Computed values

DFT-r2SCAN run on CaFeIrC₂ (Cm) finished: absolute value of the spin moment μS at the Fe site (SOC included) = 1.08 Bohr magnetons
r2SCAN+U run on BiCoF₆ (P1̄) finished: absolute value of the spin moment μS at the Co site (SOC included) = 3.15 Bohr magnetons
DFT-r2SCAN run on Ca₂NpHfN₄ (P2/m) finished: absolute value of the spin moment μS at the Np site (SOC included) = 2.36 Bohr magnetons
DFT-r2SCAN run on Ni₃VTe₂S₂ (Cmm2) finished: absolute value of the spin moment μS at the Ni site (SOC included) = 0.43 Bohr magnetons, absolute value of the spin moment μS at the V site (SOC included) = 0.25 Bohr magnetons, net spin moment μS from a spin-orbit calculation = 1.94 μB per formula unit